transition-state theory on CCSD(T)//PBE0-D3(BJ) run on gas-phase reaction AlMe2(OiPr) + NH3 → AlMe(NH2)(OiPr) + CH4 (remark: not checked against measurements; the barrier from the reactants' complex may be much higher) finished: log10(k′/s⁻¹), with k′ the pseudo-first-order rate constant at 100 Pa co-reactant and 200 °C = -1.5, log10(k′/s⁻¹), with k′ the pseudo-first-order rate constant at 100 Pa co-reactant and 300 °C = -0.8, log10(k′/s⁻¹), with k′ the pseudo-first-order rate constant at 100 Pa co-reactant and 400 °C = -0.3
DD-r2SCAN run on bixbyite In2O3, ruthenium replacing indium, most stable configuration of each charge state (remark: the supercell may bias an open shell's anisotropy; a doubtful electronic state; not checked against measurements) finished: minimum principal component of the elastic dipole tensor for q = 0 (positive = expansive) = -6.7 eV, second-largest principal component of the elastic dipole tensor for charge state 0 (positive if the defect expands the lattice) = -5.5 eV, maximum eigenvalue of the elastic dipole tensor Pij for q = 0 (positive = expansive) = -5.5 eV
scalar-relativistic PBE0 run on an isolated pair of neutral Br and Re atoms, lowest electronic state found, head-on collision, by centre-of-mass energy (remark: not checked against measurements) finished: apsis of the collision at 300 eV = 0.923 Å, apsis of the collision at 1000 eV = 0.682 Å, apsis of the collision at 3000 eV = 0.505 Å
rev-vdW-DF2//r2SCAN+rVV10 run on amorphous Si2N2O with NH2, OH and NH surface densities of 1.7, 3.4 and 3.4 nm⁻², respectively, etch step (*NH)2(*O)Si(OH) + HF(g) + H2O(g) → (*NH)(*O)SiF(OH) + *NH2 + H2O(g) (HF breaking the Si-N back bond, with H2O as the proton's relay), 1.18 nm² slab cell, reaction at the Si with starting bonds of 1.62 and 1.66 Å to O and 1.70 and 1.73 Å to N, of which the 1.73 Å one is cleaved (remark: r2SCAN+rVV10 missed its lab check on barriers; its edge-sharing tetrahedra may be unusually reactive; one patch of a glass that a learned potential made; one site of one small amorphous model; the surface is metastable, as it has a lower form) finished: activation energy Ea with respect to the adsorbed reactant state = 1.04 eV, E(TS) − E(separated reactants) = -0.32 eV, transition-state energy relative to the adsorbed products = 1.35 eV
B2GP-PLYP-D3(BJ)//ωB97X-D3(BJ) run on gas-phase DI process e⁻ + RuH(PF3)4 → 2e⁻ + RuH(PF3)3⁺ + PF3 (remark: not checked against measurements) finished: thermochemical threshold Eth(0 K) = 9.29 eV
r2SCAN meta-GGA run on InGaZnO4 in a low-density amorphous state at 4.75 g/cm³, O atom (neighbours Ga at 1.79 Å (which has 3 O), Zn at 1.87 Å (3 O), In at 2.18 Å (5 O); 3.29 Å from the defect) at an O vacancy (charge +1; the missing O was bonded to 2 In and 1 Ga; nearest metals In at 1.6 Å, Ga at 1.9 Å, Zn at 2.5 Å, In at 2.8 Å and Ga at 3.0 Å) (remark: a learned potential made the glass; this form is never the stable one in HSE06) finished: l = 0 component of the spin population in the atom's PAW augmentation sphere = 0.003 electrons, p spin population ρp inside the atom's PAW sphere = 0.056 electrons
LAK on r2SCAN geometries run on amorphous Ga2O3 (a-Ga2O3), O atom (bonded to 3 Ga; 2.65 Å from the defect) (the 2nd highest in coupling of 3 such) at an O vacancy holding two H (charge +2; as one H on metal and a hydroxyl; the missing O was bonded to 3 Ga; nearest metals Ga at 1.8 Å, Ga at 1.9 Å, Ga at 2.4 Å, Ga at 3.1 Å and Ga at 3.5 Å) (remark: such values missed their lab check; a learned potential made the glass) finished: ¹⁷O quadrupolar coupling constant C_Q = 4.53 MHz
r2SCAN ΔSCF on r2SCAN+rVV10 geometries run on dried a-SiO2 with strained, exposed Si atoms and 1.4 free OH groups per nm², O atom (in C4H10O3P; bonded to P, and to Si of the surface) of reacted BuPO3H2 (split into C4H10O3P (on Si) and H (on O)), coverage 0.69 × 10¹⁴ cm⁻² (remark: not checked against measurements; one small patch, and a learned potential made the glass; the surface is metastable, as it has a lower form; other products may be lower) finished: core-level O 1s binding-energy shift (relative to O bonded to P in gaseous BuPO3H2) = 2.15 eV, initial-state part of the O 1s shift (relative to O bonded to P in gaseous BuPO3H2) = 2.88 eV, final-state (screening) part of the O 1s shift (relative to O bonded to P in gaseous BuPO3H2) = -0.73 eV
HSE06-D3//r2SCAN+rVV10 run on atomic N adsorbed on β-Si3N4(0001) with 6.0 F and 6.0 NH per nm², coverage of 0.67 × 10¹⁴ cm⁻² (remark: not checked against measurements; a bond of the surface opens) finished: E_ads (negative for stable adsorption) = -1.38 eV, adsorption energy relative to ½ N2 = 3.52 eV
rev-vdW-DF2 run on O2_ad → 2 O_ad on Ir(111) (remark: not checked against measurements) finished: reaction energy for separately adsorbed reactants and products = -2.37 eV
transition-state theory on rev-vdW-DF2//r2SCAN+rVV10 run on clean Cu(111), reaction Si2Cl6 → Si(SiCl3)Cl2* + Cl*, supercell area 0.88 nm², p_gas = 10 Pa (remark: this method missed its lab check on sticking probabilities; a lower, reacted state exists; with estimated vibrations) finished: log10(r_net / s⁻¹) per site at 150 °C, competing reactions neglected = -4.2, log10(r_net / s⁻¹) per site at 250 °C, competing reactions neglected = -3.4, log10(r_net / s⁻¹) per site at 350 °C, competing reactions neglected = -2.9, log10(r_net / s⁻¹) per site at 450 °C, competing reactions neglected = -3.1
HSE06 hybrid DFT run on a-In-Zn-O (In:Zn = 1:5) containing an H_i defect, N = 150 atoms, sample 4, EF − E_CBM = 0, with respect to ½H2 (remark: a learned potential made the glass; not checked against measurements) finished: defect formation energy at the lowest-energy site, q = +1 = -1.13 eV, E_form at the most stable site (q = -1, hydride only for q = -1) = 0.67 eV
r2SCAN meta-GGA run on the hcp Ru(0001) / 4 atomic planes of CsCl-type RuAl(110) / hcp Ru(0001) junction, listed from the bottom up, matched at 15:8:15 surface cells, strained by up to 2.6%, close-packed rows parallel (remark: an idealized interface) finished: d_int (lower Ru to RuAl) = 2.23 Å, smallest ruthenium-aluminum distance between the lower Ru and the RuAl = 2.62 Å, shortest Ru-Ru distance (between the lower Ru and the RuAl) = 2.55 Å
LAK on r2SCAN geometries run on heavily doped β-Ga2O3 (C2/m) in which H occupies 1.11% of the O positions (N_H = 6.3×10²⁰ cm⁻³), neutral impurity under periodic boundary conditions, site surrounded by 3 Ga (1 being tetrahedral), site-symmetry group m (Cs), cell held at the undoped r2SCAN lattice, without spin-orbit coupling (remark: the same calculation in HSE06 missed its lab check; another form is close in energy, and other methods may prefer it) finished: shift of the absorption onset to higher energy on filling the rigid bands of the undoped host with as many electrons = 0.828 eV, Drude effective mass of the dopant-free host with as many conduction electrons, modelled with rigid bands = 0.393 m0, bare plasma energy for the same number of electrons in the rigid bands of the undoped host = 1.49 eV
r2SCAN+rVV10 run on m-Hf0.5Zr0.5O2 (-111) slab in vacuum (P21/c, 6 cation layers), Hf and Zr in alternate planes, bare, doped with 2 N for O and 1 O vacancy per 44 Å² cell, dopants in the outermost cation layer (remark: not checked against measurements; the k-mesh can miss a band edge) finished: ionization potential (IP) at the face nearest the dopants = 5.87 eV, IE (face away from the dopants) = 6.80 eV, electron affinity (EA) at the face closest to the dopants = 2.04 eV, electron affinity (E_vac − EC), far face = 2.97 eV, computed band gap (counting any surface states) = 3.8 eV
RPBE//rev-vdW-DF2 run on CH2C(CH2)CO adsorbate on Ru(10-11) (remark: the same calculation in rev-vdW-DF2 missed its lab check) finished: E_form (ref. CH4(g), H2O(g), H2(g)) = 5.04 eV